Crystal	System	Method	Remark	Reaction energy of the ligand's uptake [eV]
CoCl2(10-14)	reaction Co(dmae)* + Cl* + Hdmae(g) → Co(dmae)2* + HCl(g) (dmae = 2-dimethylaminoethoxide) at a top Co atom (originally bonded to 5 Cl), 1.49 nm² cell	RPBE//r2SCAN+rVV10	not checked against measurements	0.56
SnF4(001) surface	reaction Sn(C2H5)2* + F* + Zn(C2H5)2(g) → Sn(C2H5)3* + ZnF(C2H5)(g) at a top Sn atom (originally bonded to 6 F), surface area of 1.65 nm² per cell	rev-vdW-DF2//r2SCAN+rVV10	not checked against measurements; a state may be metastable	0.09
adatom on W(110)	reaction W(CO)4* + CO(g) → W(CO)5* at the added W atom (originally bonded to 4 W), surface area of 1.77 nm² per cell	RPBE//r2SCAN+rVV10	not checked against measurements; a state may be metastable	-0.70
GaF3(01-12) at its fivefold site	reaction Ga(acnac)2* + F* + Hacnac(g) → Ga(acnac)3* + HF(g) (acnac = 4-iminopent-2-en-2-olate) at a top Ga atom (originally bonded to 5 F), surface area of 2.01 nm² per cell	HSE06-D3(BJ)//r2SCAN+rVV10	not checked against measurements; a state may be metastable	0.25
Fe2O3(01-12) (α phase, bare surface)	reaction Fe(OCH3)* + CH3OH(g) → Fe(OCH3)2* + H* (on O) at a top Fe atom (originally bonded to 5 O), surface area of 1.35 nm² per cell	HSE06-D3(BJ)//r2SCAN+rVV10	not checked against measurements	-0.71
GaN(0001), with three Cl for every four top Ga atoms	reaction Ga(NH2)* + Cl* + NH3(g) → Ga(NH2)2* + HCl(g) at a top Ga atom (originally bonded to 3 N and 2 Cl), 1.05 nm² cell	rev-vdW-DF2//r2SCAN+rVV10	not checked against measurements; a state may be metastable; the polar slab has an unscreened field	0.64
bare monoclinic ZrO2(-111)	reaction Zr(OiPr)3* + iPrOH(g) → Zr(OiPr)4* + H* (on O) at a top Zr atom (originally bonded to 6 O), 1.33 nm² cell	RPBE//r2SCAN+rVV10	not checked against measurements; a state may be metastable; crowded by its periodic images; the last uptake includes an O atom's return to its site	-0.72
β-ZrF4(100) with one added ZrF4 unit	reaction ZrBr2* + F* + SiBr4(g) → ZrBr3* + SiFBr3(g) at the added Zr atom (originally bonded to 6 F), 1.54 nm² cell	RPBE//r2SCAN+rVV10	not checked against measurements; a state may be metastable	-0.68
InF3(01-12) surface	reaction In(SCH3)* + F* + CH3SH(g) → In(SCH3)2* + HF(g) at a top In atom (originally bonded to 6 F), surface area of 1.17 nm² per cell	rev-vdW-DF2//r2SCAN+rVV10	not checked against measurements	-0.06
clean (100) surface of MgO	reaction MgCl2* + CH3CN(g) → MgCl2(CH3CN)* at a top Mg atom (originally bonded to 5 O), surface area of 1.41 nm² per cell	ωB97M-V//r2SCAN+rVV10	not checked against measurements; a state may be metastable	-0.45
rutile-structured SnO2(110) after surface fluorination to 9.3 F/nm²	reaction Sn* + CO(g) → Sn(CO)* at a top Sn atom (originally bonded to 5 O and 1 F), surface area of 1.29 nm² per cell	r2SCAN+rVV10	not checked against measurements; a state may be metastable; sensitive to the slab's thickness	1.19
adatom on Ni(111)	reaction Ni(CO)2* + CO(g) → Ni(CO)3* at the added Ni atom (originally bonded to 3 Ni), surface area of 1.30 nm² per cell	r2SCAN+rVV10	not checked against measurements; a ligand lies nearer to the terrace than to the adatom; a state may be metastable	-1.76
a-SiO2, 1.4 free OH per square nanometre	reaction Si(dmae)2* + Hdmae(g) → Si(dmae)3* + H* (on O) (dmae = 2-dimethylaminoethoxide) at a top Si atom (originally bonded to 4 O), surface area of 1.45 nm² per cell	r2SCAN+rVV10	not checked against measurements; a state is an ion pair, not a neutral adsorbed molecule; a state may be metastable; another Si also takes a fifth neighbour, which the equation doesn't show; crowded by its periodic images; one patch of a glass that a learned potential made; the site is in a strained three-membered ring; the surface is metastable, as it has a lower form	-0.92
BaF2(111) surface	reaction Ba(OCH3)* + F* + Si(CH3)3(OCH3)(g) → Ba(OCH3)2* + SiF(CH3)3(g) at a top Ba atom (originally bonded to 7 F), surface area of 1.48 nm² per cell	ωB97M-V//r2SCAN+rVV10	not checked against measurements	0.36
fluorinated α-Al2O3(0001), with 10.2 F per nm²	reaction Al(acac)* + F* + Hacac(g) → Al(acac)2* + HF(g) at a top Al atom (originally bonded to 3 F and 3 O), in a rebuilt form of the surface, 1.37 nm² cell	HSE06-D3(BJ)//r2SCAN+rVV10	not checked against measurements; crowded by its periodic images; the surface has many rebuilt forms, and lower ones may exist	-0.54
NiF2(110) surface	reaction NiH* + F* + H2(g) → NiH2* + HF(g) at a top Ni atom (originally bonded to 5 F), surface area of 1.20 nm² per cell	ωB97M-V//r2SCAN+rVV10	not checked against measurements	1.34